Computed values

Calculations on a Cl atom (in Cl2Ga; bonded to Ga) of reacted GaCl3 (split into Cl2Ga (on Ir) and Cl (on Ir)) on bare Ir(111) slab (coverage 0.98 per nm²) with r2SCAN+rVV10 (remark: other products may be lower) yield a d(Cl–Ga) of 2.12 Å and a vertical offset Δz from the highest non-H atom of the pre-adsorption surface of 4.0 Å.